Computed values

TaMoCo$_{6}$ (P4/mmm), neutral molybdenum vacancy (VMo), 32-atom host supercell; r2SCAN+rVV10 (remark: doubtful); average DOS within approximately ±0.4 eV of the Fermi level 0.746 states/eV per atom; degree of spin polarisation around E$_{F}$ -62.03 %; total magnetic moment per cell 16.98 Bohr magnetons; largest single-site spin moment (m$_{max}$) 1.303 Bohr magnetons
SnSiGe2 (R3m), neutral Si-on-Ge antisite (next to 3 Si and 1 Sn), 28-atom cell, from the pure elements; PET-OMAD-S (machine-learned potential); formation energy E$_{f}$ 0.14 eV
GeSi$_{5}$C$_{5}$Sn (Cm), neutral silicon vacancy (VSi) (site 5 of 5), pure-element reservoirs, 36-atom supercell; PBEsol (remark: doubtful); formation energy E$_{f}$ -0.33 eV
Co$_{3}$Al$_{4}$ (C2/m), (001) surface, 13.5 Å slab; WC; E$_{vac}$ − E$_{F}$ 4.21 eV
elemental silver (Ag) (Fm$\bar{3}$m), copper on a lattice site (CuAg), 1 of 27 replaced; PBEsol; substitution energy E$_{sub}$ 0.37 eV
Mg$_{2}$HgZn$_{2}$Te$_{5}$ (R3m); PBE; cell length a 4.524 Å; lattice parameter c 55.71 Å; crystal density 5.135 g cm⁻³; mean NN distance 2.745 Å; shortest interatomic distance 2.680 Å
B1 silver(I) chloride, (001) surface, 16.8 Å slab; HSE06@PBE; ionisation energy 6.71 eV; vs experimental value: AgCl (Fm-3m): ionisation energy 6 eV (photoemission threshold)
ScTaB$_{2}$ (Pmn2$_{1}$), (100) surface, 4.7 Å slab; PET-OMat-S (machine-learned potential); γ$_{surf}$ 2.59 J m-2
WMoSi$_{4}$ (Cmmm); r2SCAN; cell length a 4.537 Å; b 7.813 Å; lattice parameter c 4.539 Å
InGa$_{2}$AlO$_{6}$ (R3); LDA; orientationally averaged effective hole mass (harmonic average) 1.607 m0; shear modulus (VRH average) 100.3 GPa; Young's modulus (Voigt–Reuss–Hill average) 260.9 GPa; elastic stiffness constant C$_{11}$ 397.3 GPa; elastic stiffness constant C$_{12}$ 176.8 GPa; elastic stiffness constant C$_{13}$ 126.6 GPa
Cs$_{3}$Rb$_{3}$Cl$_{3}$IBr$_{2}$ (Cmm2), (010) surface, 8.7 Å slab; PBEsol; ionisation energy 5.14 eV
LaAgAl$_{3}$ (I4mm), (100) surface, 8.7 Å slab; r2SCAN+SOC; average DOS within approximately ±0.2 eV of the Fermi level 0.562 states/eV per atom
M'-YTaO4 (P2/c), (010) surface, 16.6 Å film; SevenNet-l3i5+D3(BJ) (machine-learned potential); γ$_{surf}$ 0.92 J m-2
CoFe (Cmmm), (100) surface, 9.7 Å slab; LDA (VWN); average DOS within approximately ±0.2 eV of the Fermi level 1.206 states/eV per atom; degree of spin polarisation around E$_{F}$ -55.90 %; largest single-site spin moment (m$_{max}$) 2.832 Bohr magnetons
Ti$_{3}$CN$_{2}$ (Immm); PBE; average DOS within approximately ±0.2 eV of the Fermi level 0.360 states/eV per atom
HfNb2TiO8 (Cmm2); PBE; net spin moment 0.16 μ_B/atom
YSc$_{3}$Al$_{2}$N$_{6}$ (P3m1), neutral yttrium vacancy (VY), 48-atom host supercell; PBE (remark: doubtful: the moment doesn't fit the electron count, so bands are partly filled on this k-mesh); theoretical maximum bandgap in the neighbourhood of the Fermi energy 0.593 eV; theoretical HOMO-LUMO gap 0.000 eV
β-Ti$_{3}$Au, neutral gold vacancy (VAu), 32-atom simulation cell, Au-rich chemical potentials; PBEsol; formation energy E$_{f}$ 4.50 eV
ScInGaN$_{3}$ (P3m1), (11$\bar{2}$0) surface, 6.3 Å slab; r2SCAN; ionisation energy 4.62 eV
In$_{3}$Al$_{3}$PAs$_{5}$ (P3m1), iron dopant on an aluminum site (FeAl) (site 2 of 3), 1 of 9 replaced; vdW-DF2 (remark: doubtful: the moment doesn't fit the electron count, so bands are partly filled on this k-mesh); total magnetic moment per cell 4.556 Bohr magnetons; largest single-site spin moment (m$_{max}$) 3.490 Bohr magnetons
rock-salt ZrN (Fm-3m), (001) surface, 4.6 Å film; PBEsol; average DOS within approximately ±0.2 eV of the Fermi level 0.452 states/eV per atom
rock-salt ScN (Fm-3m), (110) surface, 7.9 Å film; AM05; E$_{vac}$ − E$_{F}$ 2.68 eV
antimony(III) telluride (Sb$_{2}$Te$_{3}$) (Pnma), 2D slab, 1 ML; LDA; ionisation energy 5.05 eV
HfVSe$_{4}$ (C2/m), 2D slab, thickness of 2 layers; rev-vdW-DF2; mean NN distance 2.557 Å; thickness d from the bottommost to the topmost atom 9.342 Å; average layer-to-layer distance 6.103 Å
In2SeS (R3m), sheet, 4 layers; HSE06@PBE (remark: doubtful); ionisation energy 6.30 eV
rhombohedral ScInF₆(101̄0) surface (No. 148), 8.1 Å thick film; PBE (remark: doubtful: the cells may differ in a second way, such as a distortion that only some of them made, so their differences needn't come from the stated change); theoretical E$_{gap}$ 3.78 eV
Cd$_{3}$Hg$_{3}$S$_{5}$Se (P3m1), gallium dopant on a mercury site (GaHg) (site 2 of 3), 1 of 9 replaced; SCAN; theoretical maximum bandgap in the neighbourhood of the Fermi energy 0.259 eV; theoretical HOMO-LUMO gap 0.000 eV
HfRuP (P31m), arsenic dopant on a phosphorus site (AsP) (next to 6 Hf and 3 Ru), 1 of 9 replaced; r2SCAN; average DOS within approximately ±0.4 eV of the Fermi level 0.458 states/eV per atom
SrCuP (P6$_{3}$/mmc), cadmium dopant on a copper site (CdCu), with 25% cadmium; r2SCAN; cell length a 4.176 Å; lattice parameter c 8.737 Å; avg. dopant–NN distance (3 neighbors) 2.411 Å; per-atom volume change ΔV/V$_{0}$ 6.090 %
zincblende cadmium(II) oxide, (110) surface, 5.4 Å slab; PBE+D3; ionisation energy 5.52 eV
MnSnO4 (P2/m), neutral Mn vacancy, 24-atom cell; BLYP; theoretical HOMO-LUMO gap 0.000 eV
InAlS$_{3}$ (P6$_{3}$/mmc); HSE06@PBE; theoretical E$_{gap}$ 2.34 eV